DFT results

| formula | symmetry | case | theory | remark | result |
|---|---|---|---|---|---|
| substitutional nitrogen impurity (N_O) in low-density (4.75 g cm⁻³) amorphous InGaZnO4 | - | site: O, original bonds: O–Ga 1.86 Å, O–Ga 1.89 Å, O–In 2.23 Å | DD-PBE0 | a learned potential made the glass; not checked against measurements, and a related check on crystals missed; one site in one model | energy of reaction of ½N2 with the oxygen vacancy of charge 0 to give a filled site of charge -1 (Fermi level at the bottom of the conduction band, negative if energetically favourable) -1.09 eV; energy of reaction of ½N2 with the oxygen vacancy of charge +2 to give a filled site of charge -1 (Fermi level at the bottom of the conduction band, negative if energetically favourable) -2.70 eV |
| MgO (magnesium monoxide) | Fm-3m, cubic | struck Mg lattice atom, primary knock-on atom with 6 bonds to oxygen, 0 K simulation cell of 184 atoms, launched roughly 3° off [100] and 3° from head-on toward a bonded neighbor, launch line passing 0.1 Å from the oxygen atom 2.1 Å ahead | r2SCAN molecular dynamics | - | max. PKA displacement (E_PKA = 74 eV) 1.70 Å; max. PKA displacement (E_PKA = 88.7 eV) 1.86 Å; max. PKA displacement (E_PKA = 106 eV) 2.40 Å; max. PKA displacement (E_PKA = 117 eV) 4.47 Å; max. PKA displacement (E_PKA = 128 eV) 5.25 Å |
| polar orthorhombic (Pca21) ZrO2 with Ce on 6.25% of the cation sites | - | (111) film at -2% biaxial strain, one quasi-random Zr30Ce2O64 cell, uniform polarization reversal with the polar and spacer layers swapping roles | LDA | the same calculation in r2SCAN+rVV10 missed its lab check; real films switch at far lower fields | intrinsic coercive field from max. dE/dP along the path, forward switching 8.5 MV/cm; backward-switching intrinsic Ec, from the steepest gradient of the energy–polarization path 8.5 MV/cm |
| CH3C(O)CHCHCHCHCH on Mo(110) | - | - | RPBE//rev-vdW-DF2 | the same calculation in rev-vdW-DF2 missed its lab check | ΔE_form with CH4, H2O and H2 gases as the energy reference 6.86 eV |
| the gas-phase abstraction Al(N(CH3)2)3 + OH → Al(CH3NCH2)(N(CH3)2)2 + H2O | - | - | ωB97M-V//ωB97X-D3(BJ) | - | ΔH_rxn at 298 K -112.8 kJ mol⁻¹; Gibbs free energy change for the reaction at 100 °C and 1 bar -123.2 kJ mol⁻¹; Gibbs free energy change for the reaction at 200 °C and 1 bar -126.3 kJ mol⁻¹; Gibbs free energy change for the reaction at 300 °C and 1 bar -129.4 kJ mol⁻¹; Gibbs free energy change for the reaction at 400 °C and 1 bar -132.6 kJ mol⁻¹ |
| Al (aluminium) | - | vacancy-assisted diffusion of substitutional In on Al sites, path: the lowest for long-range travel | RPBE | the same calculation in PBEsol missed its lab check | pressure derivative of the migration barrier, dE_m/dP 3.9 Å³; dE_m/dε for in-plane biaxial strain, (111) plane (ε > 0 in tension, min. over orientations) -27 meV/%; maximum ∂Em/∂ε_biax over orientations, (111) plane, tensile strain positive -13 meV/%; smallest signed change in migration barrier per unit tensile strain over all orientations, uniaxial stress along [100] -42 meV/%; highest change in migration barrier per unit tensile strain over all orientations, uniaxial stress along [100] 21 meV/% |
| gas-phase reaction MoCl5 → MoCl4 + Cl | - | - | a collision-limit estimate on r2SCAN-D4//PBE0-D3(BJ) with Lindemann falloff | not checked against measurements | log k upper limit (base 10, k in s⁻¹) at 300 °C and 100 Pa N2 -2.4 |
| clean CoSi2(111) surface with Si–Co–Si trilayer termination | - | S atom (bonded to 2 Si and Co of the surface) of reacted COS (split into CO (on Co) and S (on Co and Si)), coverage 0.91 × 10¹⁴ cm⁻² | r2SCAN on r2SCAN+rVV10 geometries | other products may be lower | ground-state q_Bader(S) -0.98 e; Bader atomic charge q(S) in the core-hole final state, hole charge counted -0.71 e; increase in the adsorbate's Bader electron population with the core hole (an overestimate of the charge transfer) 0.74 |